Task: estimate the GGA-PBEsol result for Ba3CoN2O (P4/mmm, No. 123) (remark: without LO-TO splitting).
Answer: highest Γ-point phonon frequency 787 1/cm